Calculated properties

We ran r2SCAN on CaCrOS (#36) and found that its mean density of states in a window of roughly ±0.4 eV centred on EF is 0.457 states/eV per atom and its largest atomic spin magnetic moment is 2.882 Bohr magnetons.